Relaxed structures from a DFT study of an O vacancy near the interface of Al2O3 on In0.5Ga0.5As(110)

They can include metastable forms and reference structures, such as a clean host or a free molecule. Learned potentials proposed many of the starting structures, and made any amorphous part.

A periodic cell (Al60As54Ga30H4In24O89, charge +2), relaxed in r2SCAN:
261
Lattice="11.849 0 0 0 12.4576 0 0.4713 -0.3127 30.4117" pbc="T T T"
As 1.591 4.141 0.17
As 1.626 8.231 0.186
As 7.367 8.258 0.162
As 1.622 12.45 0.303
As 7.808 4.142 0.428
Ga 3.07 6.161 0.492
Ga 9.08 1.905 0.636
Ga 8.9 6.442 0.643
Ga 8.938 10.03 0.711
Ga 2.721 10.308 0.798
As 7.736 12.284 0.798
Ga 2.731 2.121 0.864
H 8.54 12.3 2.081
In 0.221 4.133 2.39
In 0.269 8.22 2.424
In 6.06 8.209 2.442
In 6.115 4.167 2.487
In 0.169 12.361 2.486
As 10.481 2.035 2.64
As 4.446 2.127 2.618
As 4.424 6.172 2.582
As 10.428 6.207 2.561
As 10.441 10.248 2.639
As 4.403 10.262 2.592
In 5.84 12.405 2.672
Ga 8.998 2.008 4.647
As 1.694 4.118 4.6
As 7.657 4.106 4.617
Ga 9.031 6.181 4.625
As 1.736 8.22 4.613
As 7.625 8.243 4.576
As 1.727 12.398 4.622
Ga 3.067 2.047 4.688
Ga 3.126 6.148 4.661
Ga 3.073 10.299 4.674
Ga 8.993 10.307 4.65
As 7.594 12.398 4.659
In 0.127 -0.06 6.69
As 10.36 2.014 6.727
In 0.11 4.09 6.681
In 6.066 4.088 6.707
As 4.456 6.163 6.736
As 10.36 6.175 6.719
In 0.116 8.239 6.664
In 6.061 8.229 6.68
As 4.461 10.318 6.716
As 10.364 10.33 6.708
In 6.042 -0.052 6.763
As 4.441 2.031 6.755
As 1.712 -0.067 8.779
As 7.649 -0.063 8.825
Ga 3.067 2.013 8.822
Ga 9.016 2.002 8.82
As 1.691 4.085 8.783
As 7.642 4.081 8.81
Ga 3.071 6.148 8.778
Ga 9.015 6.148 8.805
As 1.701 8.235 8.757
As 7.65 8.234 8.773
Ga 3.078 10.297 8.758
Ga 9.012 10.309 8.776
As 4.449 6.147 10.829
As 4.474 10.306 10.787
As 10.364 10.311 10.836
In 6.031 -0.052 10.893
In 11.98 -0.078 10.87
As 4.429 2.017 10.904
As 10.37 2.003 10.907
In 6.058 4.066 10.904
In 11.978 4.068 10.894
As 10.372 6.15 10.89
In 6.054 8.208 10.851
In 11.975 8.225 10.852
Ga 8.918 10.3 12.845
As 1.768 -0.117 12.922
Ga 3.118 6.119 12.895
As 1.754 8.216 12.899
Ga 3.155 10.271 12.855
As 7.6 -0.051 12.982
Ga 3.117 1.975 13.02
Ga 8.987 1.994 12.994
As 1.75 4.052 12.961
As 7.611 4.078 13.027
Ga 9.005 6.131 12.968
As 7.614 8.193 12.953
As 10.276 10.262 14.844
In 11.951 8.272 14.942
As 4.551 10.326 14.87
In 11.888 12.291 14.883
As 10.47 1.984 15.008
As 4.399 6.129 14.994
As 10.426 6.136 15.009
In 12.04 4.069 15.07
In 6.022 8.175 15.054
In 6.158 -0.055 15.227
As 4.45 1.991 15.155
In 6.04 4.047 15.162
Ga 2.633 6.437 16.699
Ga 3.004 10.292 16.748
As 1.623 -0.091 16.937
Ga 8.943 10.133 16.916
Ga 2.805 2.039 17.034
As 7.96 3.765 17.029
Ga 9.05 5.968 17.054
As 1.375 8.464 17.14
As 7.893 -0.104 17.216
As 7.58 7.997 17.187
As 1.518 4.264 17.323
Ga 9.7 1.748 17.402
H 3.988 10.392 17.977
H 7.198 3.923 18.329
O 3.598 6.654 18.333
O 10.344 10.001 18.281
O 10.89 2.856 18.488
O 3.403 1.467 18.899
O 9.993 5.557 18.87
O 10.456 0.533 18.999
O 5 4.077 19.142
Al 11.385 4.484 19.152
Al 10.981 11.375 19.19
Al 2.114 0.158 19.308
Al 3.82 5.303 19.415
Al 3.879 7.867 19.582
Al 7.052 8.456 19.629
O 5.186 9.044 19.567
Al 9.756 9.12 19.729
O 8.058 9.894 19.67
O 0.785 11.21 19.736
O 8.779 7.679 19.881
Al 11.183 1.855 20.001
Al 4.031 2.698 19.998
O 6.275 11.608 20.012
O 2.786 4.104 20.229
O 3.204 11.288 20.229
O 1.109 1.38 20.288
Al 9.008 6.044 20.267
O 2.299 8.378 20.335
Al 4.873 10.637 20.312
O 5.939 2.303 20.419
Al 6.259 4.02 20.407
O 0.698 5.697 20.395
O 7.361 5.397 20.535
O 4.542 6.522 20.527
Al 1.884 10.122 20.532
O 11.3 8.567 20.654
Al 6.311 0.682 20.783
O 10.928 3.621 20.774
O 10.077 10.776 20.75
Al 8.112 11.204 20.776
Al 0.788 7.403 20.884
O 8.049 0.534 21.099
O 6.714 7.959 21.393
Al 1.677 4.63 21.503
Al 5.953 6.332 21.616
O 10.663 1.194 21.693
O 3.545 2.159 21.678
Al 1.853 1.813 21.821
O 5.461 4.511 21.923
O 9.828 5.944 21.887
Al 11.188 9.983 21.974
O 5.219 0.403 22.076
O 1.192 9.984 22.15
O 4.989 10.194 22.079
Al 9.001 1.413 22.241
Al 10.178 4.206 22.271
O 7.761 10.497 22.395
O 1.136 3.235 22.547
O 8.718 3.145 22.616
Al 6.458 9.264 22.551
O 2.65 5.463 22.701
O 0.571 7.073 22.692
O 1.407 0.528 22.979
Al 4.811 1.968 23.006
Al 10.633 7.175 23.005
Al 11.459 0.447 23.088
O 5.213 6.607 23.181
O 10.421 8.901 23.161
Al 4.743 11.594 23.237
O 11.038 11.26 23.306
Al 4.345 5.038 23.354
O 8.937 0.438 23.716
Al 1.963 9.668 23.715
O 11.081 4.369 23.779
O 2.893 8.188 23.811
O 6.435 1.948 23.892
Al 1.979 6.626 23.903
O 4.263 3.414 24.041
Al 7.946 11.388 23.969
Al 7.56 3.295 24.124
O 3.219 10.88 24.132
O 4.071 0.74 24.168
O 6.132 8.755 24.184
O 6.241 11.677 24.185
Al 0.453 3.054 24.349
O 11.172 1.594 24.394
Al 4.528 7.664 24.404
Al 2.333 0.588 24.5
O 10.143 6.74 24.63
Al 10.71 10.042 24.6
O 6.877 4.746 24.663
O 3.602 6.042 24.908
O 0.689 9.677 24.906
O 2.047 2.256 25.021
O 8.857 10.265 24.96
Al 9.481 1.277 25.242
Al 5.981 0.637 25.296
Al 11.245 5.353 25.267
O 8.784 2.911 25.36
O 0.912 6.403 25.371
Al 3.722 2.804 25.596
Al 6.55 8.518 25.902
O 2.038 -0.213 26.022
O 7.709 0.439 25.96
Al 3.326 11.028 25.969
O 7.514 7.013 26.065
O 4.815 8.19 26.127
Al 9.265 7.029 26.156
Al 6.827 5.318 26.295
O 4.93 11.489 26.312
O 5.027 1.811 26.356
O 10.769 10.317 26.376
Al 3.763 5.614 26.645
O 2.963 4.007 26.69
O 10.176 5.616 26.739
O 2.518 9.714 26.82
Al 0.653 9.95 26.766
Al 8.98 10.097 26.794
O 10.053 1.407 26.893
Al 1.21 3.647 26.878
O 7.13 9.825 26.932
O 5.352 5.441 27.094
Al 1.18 6.813 27.126
Al 8.945 3.052 27.163
O 9.447 8.362 27.291
O 2.889 6.968 27.439
O 7.703 4.316 27.493
Al 3.73 8.57 27.519
O 12.151 8.271 27.576
Al 7.911 0.337 27.733
O 0.906 2.006 27.703
Al 5.749 10.739 27.702
Al 1.734 0.355 27.767
O 0.714 5.209 27.803
O 0.495 11.476 27.953
O 9.072 11.466 27.991
Al 4.942 1.216 28.105
O 3.362 0.571 28.232
Al 11.081 1.868 28.231
O 6.269 -0.119 28.313
O 7.999 1.992 28.272
O 10.37 3.501 28.305
Al 10.864 5.186 28.327
O 4.722 9.592 28.49
Al 10.672 8.246 28.619
Al 10.727 11.487 28.785
Al 6.916 3.326 28.859
O 5.395 2.577 29.059
O 10.537 6.583 29.337
O 10.707 0.724 29.505
O 10.592 9.81 29.489
H 4.617 5.867 29.764

A periodic cell (Al60As54Ga30H4In24O89, charge +1, net moment 1 μB), relaxed in r2SCAN:
261
Lattice="11.849 0 0 0 12.4576 0 0.4713 -0.3127 30.4117" pbc="T T T"
As 1.669 8.244 0.15
As 1.906 4.149 0.183
As 7.382 8.263 0.15
As 1.677 12.415 0.271
As 7.85 4.14 0.423
Ga 3.256 6.338 0.464
Ga 9.087 1.883 0.608
Ga 8.91 6.45 0.63
Ga 8.963 10.022 0.708
Ga 2.822 10.291 0.747
Ga 2.922 1.998 0.784
As 7.751 12.268 0.783
H 8.566 12.292 2.06
In 0.202 4.134 2.311
In 0.323 8.233 2.419
In 6.166 4.172 2.486
As 10.467 6.224 2.512
In 6.121 8.233 2.458
In 0.215 12.348 2.473
As 10.519 2.014 2.573
As 4.514 2.117 2.607
As 4.498 6.183 2.577
As 10.482 10.242 2.611
As 4.444 10.261 2.575
In 5.894 12.391 2.7
As 1.724 4.123 4.499
Ga 9.045 2.027 4.627
As 7.703 4.11 4.603
Ga 3.149 6.168 4.636
Ga 9.076 6.187 4.618
As 1.77 8.227 4.601
As 7.682 8.247 4.572
Ga 9.043 10.318 4.646
As 1.761 12.397 4.599
Ga 3.087 2.051 4.665
Ga 3.106 10.309 4.666
As 7.653 12.404 4.658
In 0.147 4.102 6.626
In 0.154 -0.046 6.683
As 4.465 2.038 6.722
As 10.4 2.022 6.691
In 6.092 4.099 6.699
As 4.482 6.163 6.701
As 10.4 6.175 6.697
In 6.086 8.238 6.673
In 0.141 8.252 6.665
As 4.496 10.324 6.694
As 10.401 10.337 6.697
In 6.072 -0.037 6.762
As 1.715 4.106 8.739
As 1.727 8.258 8.746
Ga 3.102 10.329 8.746
As 1.738 -0.049 8.765
As 7.669 -0.04 8.824
Ga 3.086 2.039 8.803
Ga 9.039 2.03 8.787
As 7.671 4.097 8.788
Ga 3.088 6.178 8.752
Ga 9.036 6.175 8.789
As 7.678 8.25 8.757
Ga 9.029 10.338 8.766
As 4.467 6.169 10.794
In 6.067 8.238 10.835
In 11.986 8.264 10.846
As 4.493 10.327 10.775
As 10.371 10.336 10.829
In 6.048 -0.027 10.902
In 11.987 -0.047 10.855
As 4.442 2.032 10.886
As 10.381 2.03 10.867
In 6.06 4.094 10.873
In 11.993 4.094 10.862
As 10.393 6.173 10.869
Ga 3.166 10.328 12.845
Ga 8.92 10.359 12.844
As 1.762 -0.084 12.92
Ga 8.987 2.037 12.941
As 1.77 4.098 12.932
Ga 3.116 6.18 12.854
Ga 9.003 6.177 12.942
As 7.62 8.234 12.943
As 1.764 8.264 12.895
As 7.595 -0.006 13.005
Ga 3.114 2.008 13.003
As 7.612 4.115 12.988
In 11.854 -0.109 14.865
As 10.459 2.057 14.939
In 11.954 8.334 14.938
As 10.267 10.294 14.858
As 4.577 10.397 14.861
In 12.046 4.11 15.025
As 4.374 6.169 14.97
As 10.435 6.182 14.983
In 6.002 8.22 15.033
As 4.445 1.995 15.149
In 5.99 4.086 15.09
In 6.237 -0.004 15.308
Ga 2.614 6.464 16.691
Ga 3.035 10.327 16.737
As 1.6 -0.091 16.931
Ga 8.923 10.274 16.929
Ga 2.791 2.028 17.02
As 7.898 3.869 16.955
Ga 9.008 6.051 16.988
As 1.392 8.501 17.149
Ga 9.531 1.834 17.233
As 7.562 8.082 17.171
As 1.491 4.262 17.321
As 7.815 -0.004 17.444
H 4.003 10.461 17.983
H 7.145 3.985 18.262
O 3.59 6.63 18.332
O 10.316 9.964 18.307
O 10.781 2.783 18.427
O 9.955 5.531 18.844
O 3.388 1.435 18.917
O 10.431 0.449 19.089
Al 11.302 4.399 19.05
O 4.987 4.047 19.158
Al 10.966 11.322 19.222
Al 2.089 0.127 19.295
Al 3.792 5.266 19.397
Al 3.848 7.827 19.595
Al 7.019 8.426 19.627
O 5.147 9.007 19.593
Al 9.716 9.084 19.744
O 8.026 9.856 19.706
O 0.774 11.157 19.749
O 8.739 7.641 19.888
Al 11.136 1.797 19.954
Al 4.017 2.665 20.006
O 6.247 11.552 20.092
O 2.773 4.067 20.229
Al 8.981 6.004 20.243
O 1.084 1.344 20.282
Al 4.837 10.595 20.339
O 3.184 11.268 20.262
O 5.916 2.275 20.443
Al 6.231 3.99 20.431
O 0.713 5.697 20.435
O 2.284 8.352 20.371
O 4.506 6.474 20.542
O 7.333 5.363 20.558
Al 1.875 10.095 20.554
O 10.901 3.589 20.715
O 11.254 8.507 20.711
Al 6.283 0.653 20.802
O 10.049 10.72 20.788
Al 8.079 11.182 20.785
Al 0.779 7.381 20.917
O 8.017 0.505 21.137
O 6.676 7.929 21.412
Al 1.668 4.611 21.489
Al 5.918 6.304 21.632
O 10.655 1.199 21.717
O 3.524 2.154 21.705
Al 1.835 1.78 21.802
O 9.813 5.914 21.87
O 5.438 4.473 21.961
Al 11.165 9.956 21.994
O 5.197 0.398 22.115
O 4.95 10.167 22.117
Al 8.992 1.392 22.241
Al 10.177 4.176 22.223
O 1.173 9.952 22.173
O 7.728 10.472 22.422
O 1.106 3.205 22.516
O 8.71 3.127 22.61
Al 6.426 9.239 22.564
O 2.621 5.415 22.736
O 0.548 7.058 22.74
O 1.401 0.527 23.01
Al 4.774 1.962 23.039
Al 10.598 7.175 22.963
Al 11.454 0.431 23.085
O 5.173 6.577 23.204
O 10.398 8.894 23.2
O 11.033 11.249 23.328
Al 4.717 11.581 23.262
Al 4.315 5.003 23.376
O 8.919 0.425 23.728
Al 1.948 9.638 23.733
O 11.072 4.344 23.754
O 6.414 1.953 23.91
Al 1.949 6.582 23.927
O 2.862 8.146 23.859
Al 7.919 11.377 23.974
Al 7.562 3.287 24.111
O 4.232 3.404 24.117
O 4.034 0.729 24.2
O 6.102 8.729 24.205
O 3.208 10.839 24.161
O 6.215 11.675 24.225
Al 0.463 3.025 24.283
O 11.174 1.583 24.394
Al 4.503 7.637 24.431
Al 2.296 0.635 24.552
O 10.096 6.725 24.596
Al 10.699 10.04 24.62
O 6.899 4.743 24.664
O 0.679 9.668 24.933
O 1.994 2.309 25.042
O 3.578 5.992 24.952
O 8.844 10.275 24.982
Al 9.489 1.269 25.23
Al 11.192 5.381 25.201
Al 5.979 0.67 25.291
O 8.786 2.899 25.352
O 0.892 6.32 25.409
Al 3.647 2.818 25.676
Al 6.527 8.5 25.92
O 7.696 0.454 25.978
Al 3.301 11.017 25.973
O 2.062 -0.175 26.088
O 7.512 7.006 26.068
Al 9.259 7.028 26.145
O 4.793 8.166 26.161
Al 6.844 5.307 26.293
O 5.014 1.818 26.366
O 10.758 10.296 26.404
O 4.892 11.474 26.367
Al 3.79 5.609 26.681
O 10.227 5.636 26.729
Al 0.643 9.915 26.785
Al 8.959 10.084 26.802
O 10.101 1.408 26.867
O 3.03 3.974 26.933
O 2.503 9.708 26.851
O 7.109 9.808 26.951
Al 8.96 3.028 27.149
O 5.385 5.456 27.113
Al 1.17 6.74 27.159
O 9.432 8.349 27.287
O 7.737 4.31 27.486
O 2.879 6.938 27.466
O 12.142 8.217 27.573
Al 3.706 8.558 27.555
Al 7.897 0.322 27.741
Al 5.732 10.724 27.727
Al 1.765 0.314 27.887
O 0.979 2.014 27.952
O 0.75 5.162 27.963
O 0.495 11.453 27.963
O 9.058 11.457 27.987
Al 4.988 1.231 28.102
Al 11.096 1.86 28.222
Al 1.788 3.645 28.198
O 6.267 -0.13 28.335
O 3.381 0.699 28.293
O 8.019 1.978 28.267
O 10.369 3.484 28.302
Al 10.851 5.164 28.32
O 4.707 9.578 28.532
Al 10.657 8.225 28.609
Al 10.715 11.469 28.768
Al 6.963 3.332 28.87
O 5.437 2.588 29.067
O 10.522 6.566 29.32
O 10.698 0.704 29.48
O 10.598 9.793 29.467
H 4.768 5.985 29.708

A periodic cell (Al60As54Ga30H4In24O89), relaxed in r2SCAN:
261
Lattice="11.849 0 0 0 12.4576 0 0.4713 -0.3127 30.4117" pbc="T T T"
As 1.893 4.131 0.153
As 1.67 8.229 0.166
As 7.374 8.263 0.158
As 1.67 12.39 0.284
As 7.843 4.136 0.413
Ga 3.245 6.311 0.467
Ga 9.091 1.884 0.585
Ga 8.914 6.453 0.619
Ga 8.958 10.025 0.705
Ga 2.91 1.985 0.765
Ga 2.816 10.275 0.768
As 7.753 12.269 0.785
H 8.572 12.298 2.059
In 0.21 4.123 2.285
In 0.319 8.22 2.423
In 6.169 4.156 2.475
As 10.466 6.209 2.512
In 6.119 8.217 2.461
In 0.216 12.337 2.479
As 10.519 2.007 2.565
As 4.509 2.106 2.596
As 4.498 6.165 2.581
As 4.451 10.25 2.586
As 10.479 10.232 2.614
In 5.896 12.385 2.692
As 1.724 4.113 4.49
Ga 9.053 2.018 4.621
As 7.704 4.098 4.6
Ga 3.153 6.154 4.636
Ga 9.082 6.172 4.614
As 1.773 8.216 4.604
As 7.686 8.232 4.573
Ga 9.045 10.307 4.644
As 1.764 12.388 4.606
Ga 3.092 2.043 4.657
Ga 3.11 10.3 4.669
As 7.657 12.396 4.654
In 0.155 4.091 6.62
In 0.16 -0.055 6.686
As 4.47 2.029 6.719
As 10.405 2.013 6.692
In 6.1 4.088 6.697
As 4.488 6.151 6.703
As 10.407 6.163 6.697
In 0.147 8.241 6.665
In 6.092 8.226 6.672
As 4.503 10.315 6.696
As 10.407 10.327 6.696
In 6.08 -0.045 6.756
As 1.722 4.097 8.737
As 1.736 8.249 8.746
Ga 3.111 10.321 8.746
As 1.746 -0.057 8.768
As 7.677 -0.047 8.821
Ga 3.096 2.032 8.802
Ga 9.049 2.022 8.79
As 7.678 4.089 8.79
Ga 3.098 6.169 8.754
Ga 9.046 6.166 8.789
As 7.686 8.241 8.755
Ga 9.038 10.33 8.764
As 4.476 6.161 10.797
In 6.076 8.23 10.834
In 11.996 8.256 10.846
As 4.502 10.322 10.773
As 10.382 10.331 10.826
In 11.997 -0.05 10.859
In 6.058 -0.031 10.898
As 4.451 2.027 10.886
As 10.39 2.026 10.874
In 6.073 4.087 10.879
In 12.004 4.088 10.862
As 10.402 6.167 10.87
Ga 3.173 10.325 12.842
Ga 8.934 10.356 12.842
As 1.772 -0.085 12.92
As 1.775 4.094 12.934
Ga 3.127 6.173 12.861
Ga 9.016 6.173 12.948
As 7.633 8.232 12.936
As 1.774 8.258 12.895
As 7.607 -0.009 12.999
Ga 3.125 2.008 13.008
Ga 9.002 2.033 12.958
As 7.625 4.111 12.995
As 4.586 10.401 14.85
In 11.868 -0.107 14.873
In 11.96 8.332 14.937
As 10.277 10.296 14.855
As 10.462 2.05 14.967
In 12.05 4.103 15.032
As 4.394 6.169 14.97
As 10.442 6.179 14.989
In 6.013 8.225 15.026
In 6.015 4.086 15.111
As 4.454 2.004 15.152
In 6.241 0.003 15.295
Ga 2.628 6.462 16.689
Ga 3.046 10.341 16.73
As 1.614 -0.078 16.934
Ga 8.916 10.28 16.92
Ga 2.798 2.046 17.032
As 7.92 3.848 16.972
Ga 9.012 6.041 17
As 1.411 8.509 17.136
As 7.564 8.085 17.158
Ga 9.598 1.784 17.305
As 1.502 4.276 17.313
As 7.807 -0.007 17.43
H 4.029 10.475 17.961
H 7.128 4.003 18.254
O 3.581 6.628 18.34
O 10.308 10.001 18.295
O 10.843 2.815 18.429
O 9.957 5.551 18.834
O 3.378 1.452 18.92
O 10.436 0.495 19.049
Al 11.322 4.441 19.093
O 4.967 4.056 19.166
Al 10.95 11.353 19.227
Al 2.079 0.146 19.314
Al 3.777 5.275 19.424
Al 3.838 7.836 19.595
Al 7.012 8.444 19.617
O 5.139 9.016 19.577
Al 9.715 9.103 19.728
O 8.021 9.874 19.7
O 0.761 11.186 19.745
O 8.729 7.662 19.839
Al 11.144 1.83 19.974
Al 3.996 2.678 20.024
O 6.236 11.561 20.081
Al 8.965 6.031 20.227
O 3.171 11.261 20.246
O 1.082 1.366 20.3
O 2.752 4.084 20.252
Al 4.829 10.602 20.335
O 5.904 2.281 20.437
Al 6.224 3.996 20.428
O 0.673 5.679 20.415
O 2.265 8.352 20.351
O 7.319 5.377 20.528
O 4.497 6.493 20.547
Al 1.851 10.096 20.539
O 10.854 3.595 20.712
O 11.262 8.541 20.662
Al 6.275 0.659 20.798
O 10.043 10.742 20.778
Al 8.07 11.188 20.794
Al 0.751 7.377 20.903
O 8.011 0.511 21.126
O 6.678 7.939 21.398
Al 1.638 4.614 21.529
Al 5.915 6.313 21.627
O 10.646 1.188 21.707
O 3.514 2.152 21.711
Al 1.815 1.808 21.84
O 9.773 5.952 21.841
O 5.437 4.487 21.953
Al 11.155 9.949 21.989
O 5.185 0.393 22.102
O 4.951 10.162 22.104
Al 8.984 1.394 22.239
Al 10.114 4.2 22.205
O 1.166 9.953 22.163
O 7.73 10.481 22.426
O 8.658 3.123 22.59
O 1.095 3.223 22.551
Al 6.432 9.244 22.562
O 2.627 5.439 22.733
O 0.546 7.056 22.711
O 1.403 0.51 23.005
Al 4.762 1.951 23.044
Al 10.602 7.121 23.017
Al 11.456 0.437 23.089
O 5.18 6.583 23.2
O 10.41 8.867 23.189
O 11.02 11.245 23.316
Al 4.71 11.574 23.251
Al 4.313 5.009 23.38
O 8.912 0.432 23.729
O 10.998 4.412 23.669
Al 1.943 9.63 23.722
O 2.862 8.143 23.847
O 6.395 1.937 23.911
Al 1.931 6.584 23.939
Al 7.916 11.387 23.993
Al 7.538 3.276 24.114
O 4.229 3.402 24.109
O 4.038 0.702 24.195
O 6.109 8.727 24.198
O 3.215 10.817 24.15
O 6.204 11.658 24.213
O 11.174 1.576 24.4
Al 0.428 3.112 24.445
Al 4.5 7.638 24.425
Al 2.294 0.63 24.549
O 10.121 6.707 24.641
Al 10.698 10.027 24.609
O 6.866 4.728 24.673
O 0.681 9.679 24.926
O 3.593 5.994 24.955
O 8.843 10.262 24.977
O 2.021 2.274 25.066
Al 9.523 1.288 25.214
Al 5.951 0.647 25.29
Al 11.256 5.256 25.255
O 8.758 2.883 25.353
O 0.89 6.424 25.421
Al 3.639 2.822 25.671
Al 6.539 8.495 25.91
O 7.668 0.416 25.967
Al 3.306 11.001 25.957
O 2.06 -0.202 26.078
O 7.526 7.006 26.068
Al 9.283 7.019 26.159
O 4.799 8.178 26.151
Al 6.845 5.315 26.295
O 4.996 1.808 26.367
O 10.758 10.299 26.396
O 4.89 11.475 26.364
Al 3.796 5.619 26.686
O 10.219 5.649 26.78
O 2.506 9.703 26.848
Al 0.643 9.92 26.778
Al 8.962 10.081 26.798
O 10.088 1.408 26.872
O 3.046 3.983 26.937
O 7.109 9.805 26.947
Al 8.973 3.042 27.142
O 5.392 5.485 27.13
Al 1.171 6.773 27.154
O 9.431 8.356 27.303
O 7.73 4.308 27.486
O 2.888 6.948 27.48
Al 3.716 8.56 27.545
O 12.151 8.248 27.607
Al 7.894 0.321 27.722
Al 5.735 10.721 27.721
Al 1.765 0.314 27.853
O 0.983 2.003 27.952
O 0.763 5.211 28.008
O 0.494 11.46 27.964
O 9.056 11.457 27.986
Al 4.977 1.217 28.099
Al 1.75 3.665 28.136
Al 11.098 1.868 28.212
O 6.266 -0.135 28.338
O 3.377 0.664 28.312
O 8.017 1.977 28.253
O 10.37 3.487 28.341
Al 10.86 5.172 28.338
O 4.71 9.577 28.531
Al 10.657 8.232 28.618
Al 10.712 11.474 28.761
Al 6.956 3.32 28.852
O 5.432 2.572 29.069
O 10.525 6.576 29.356
O 10.695 0.712 29.478
O 10.592 9.803 29.481
H 4.772 5.97 29.727
